monoclinic Co₃V(PO₄)₄ (#6)
functional: r2SCAN+U
computed band gap: 0.6 eV

HfPd6Cu (P4/mmm)
functional: DFT-r2SCAN
plasma frequency: 4.49 eV
rms Fermi velocity: 4.15 ×10⁵ m/s
resistivity times mean free path: 11.9 ×10⁻¹⁶ Ω m²
lowest plasma frequency: 4.20 eV
highest plasma frequency: 4.62 eV
resistivity times mean free path along best axis: 11.4 ×10⁻¹⁶ Ω m²

tetragonal Sc₅GeTe₄ (#87)
functional: DFT-r2SCAN
field gradient Vzz (Ge): 6.59 ×10²¹ V/m²
field gradient's asymmetry (Ge): 0.00
quadrupole coupling size (Ge): 31.2 MHz
highest NQR line (Ge): 5.21 MHz
field gradient Vzz (Te): 3.38 ×10²¹ V/m²
field gradient's asymmetry (Te): 0.10

tetragonal Sr₂MgCu₃Ga₄ (#115)
functional: DFT-r2SCAN
mean Bader charge (Sr): 1.35 e
mean Bader charge (Mg): 1.44 e
mean Bader charge (Cu): -0.61 e
mean Bader charge (Ga): -0.58 e

monoclinic Pt₂AuS₄ (#10)
functional: DFT-r2SCAN
electrons per atom (filled shells, Pt 5d): 8.4
band centre from the valence band top (filled shells, Pt 5d): -3.97 eV
electrons per atom (filled shells, Au 5d): 9.6
band centre from the valence band top (filled shells, Au 5d): -3.43 eV
electrons per atom (filled shells, S 3p): 4.4
band centre from the valence band top (filled shells, S 3p): -4.11 eV

Ti8Bi2Te (C2/m)
functional: DFT-r2SCAN
net spin moment (with spin-orbit coupling): 1.83 μB per formula unit

orthorhombic La₄Ru₂Rh (#43)
functional: DFT-r2SCAN
field gradient Vzz (Ru): -8.41 ×10²¹ V/m²
field gradient's asymmetry (Ru): 0.45
quadrupole coupling size (Ru): 93.6 MHz
highest NQR line (Ru): 27.1 MHz
field gradient Vzz (Rh): -4.34 ×10²¹ V/m²
field gradient's asymmetry (Rh): 0.93

monoclinic NiPt₈Al₂ (#12)
functional: DFT-r2SCAN
sizes of spin moments (with spin-orbit coupling, Ni): 0.84 μB
net spin moment (with spin-orbit coupling): 1.05 μB per formula unit

tetragonal SrRu₂Sn₂B (#123)
functional: DFT-r2SCAN
energy of formation: -0.4 eV/atom

cubic Cu₃MgMn₄O₁₂ (#204)
functional: r2SCAN+U
effective density of valence states at 300 K: 4.3e+19 per cm³
distance to the next valence band of its spin: 0.00 eV
distance to the valence top of the other spin: 0.64 eV

orthorhombic SrLa₃Ir (#74)
functional: DFT-r2SCAN
states at Fermi level with spin-orbit coupling: 1.10 per eV per atom

tetragonal Tl₃ZnCl₅ (#140)
functional: r2SCAN+rVV10
energy above hull: 0.0 meV/atom
cohesive energy: 3.02 eV/atom
density: 5.81 g/cm³
formation energy with spin-orbit coupling: -1.256 eV/atom

monoclinic MgPuF₅ (#15)
functional: DFT-HSE06
computed least direct gap: 3.88 eV

orthorhombic BaAgAuSe₂ (#67)
functional: r2SCAN+rVV10
computed least direct gap with spin-orbit coupling: 0.96 eV

BaBiPuO6 (P-31c)
functional: r2SCAN+U
mean Bader charge (Ba): 1.70 e
mean Bader charge (Bi): 2.00 e
mean Bader charge (Pu): 2.72 e
mean Bader charge (O): -1.07 e

orthorhombic K₅OIBr₂ (#71)
functional: r2SCAN+rVV10
computed least direct gap with spin-orbit coupling: 1.68 eV

tetragonal NbPt₈ (#139)
functional: DFT-r2SCAN
field gradient Vzz (Nb): -1.45 ×10²¹ V/m²
field gradient's asymmetry (Nb): 0.00
quadrupole coupling size (Nb): 11.2 MHz
highest NQR line (Nb): 1.87 MHz

monoclinic ZnV₃O(PO₄)₃ (#4)
functional: r2SCAN+U shifted to the HSE06 gap
refractive index at 589 nm (at 28° from c): 1.82
refractive index at 589 nm (at 39° from a): 1.96
refractive index at 589 nm (along b): 2.03

monoclinic Na₃U₂NpS₆ (#12)
functional: DFT-r2SCAN
largest spin moment within a sphere: 3.69 μB

hexagonal Nd₅Ge₃C (#193)
functional: DFT-r2SCAN
mean Bader basin volume (Nd): 21.7 Å³
mean Bader basin volume (Ge): 34.3 Å³
mean Bader basin volume (C): 18.2 Å³

tetragonal HfTi₂AlC (#123)
functional: DFT-r2SCAN
elastic constant (C11): 307 GPa
elastic constant (C12): 89.0 GPa
elastic constant (C13): 76.8 GPa
elastic constant (C33): 334 GPa
elastic constant (C44): 74.6 GPa
elastic constant (C66): 98.4 GPa

Zr2PdPt (Pmn21)
functional: DFT-r2SCAN
nearest neighbours (Zr–Pd): 2.75 Å
nearest neighbours (Zr–Pt): 2.79 Å

tetragonal ScFe₂P₂ (#139)
functional: DFT-r2SCAN
interband ε2 (3 eV): 10
interband ε2 (5 eV): 9.3

Ca3YCo8P8 (P4/mmm)
functional: DFT-r2SCAN
mean Bader basin volume (Ca): 11.9 Å³
mean Bader basin volume (Y): 13.7 Å³
mean Bader basin volume (Co): 11.6 Å³
mean Bader basin volume (P): 17.0 Å³

orthorhombic CaPt₂Al (#59)
functional: DFT-r2SCAN
absorption of a small sphere in water (400 to 700 nm): 22 μm²/μm³
absorption of a small sphere in water (700 to 1350 nm): 4.1 μm²/μm³

monoclinic Sr₂AcPaN₄ (#10)
functional: DFT-r2SCAN
volume: 18 Å³/atom

Y3Ir2PtSn3 (P-62m)
functional: DFT-r2SCAN
electrons per atom (filled shells, Sn 5s): 1.3
band centre from the Fermi level (filled shells, Sn 5s): -7.99 eV
electrons per atom (filled shells, Sn 5p): 2.8
band centre from the Fermi level (filled shells, Sn 5p): -3.17 eV

cubic Mg₃AgIn (#221)
functional: DFT-r2SCAN
colour CIELAB (L*): 91
colour CIELAB (a*): 0.00
colour CIELAB (b*): -2
colour CIELAB (C*): 2

trigonal Fe₃B₇O₁₃I boracite
functional: DFT-HSE06
sizes of the largest moments within atomic spheres (Fe): 3.41 μB

hexagonal In₂S₃ (#169)
functional: r2SCAN+rVV10
computed band gap: 2.1 eV
observed: In2S3 (I41/amd): band gap 2.1 eV

hexagonal Ti₄SiC₂Sb (#187)
functional: DFT-r2SCAN
wavelength (dip in reflectance): 430 nm
reflectance (dip in reflectance): 40 %

La6GeAs2S3 (C2/m)
functional: r2SCAN+rVV10
interband ε2 (0.5 eV): 2.7
interband ε2 (0.75 eV): 2.0
interband ε2 (1 eV): 2.2
interband ε2 (1.25 eV): 4.4
interband ε2 (1.5 eV): 5.2
interband ε2 (2 eV): 4.4